HfCl4(ads) on clean Cu(111), coverage 1.14 × 10¹⁴ cm⁻², molecular state | vdW-DF2 | shortest Hf-Cu bond length between adsorbate and surface 2.98 Å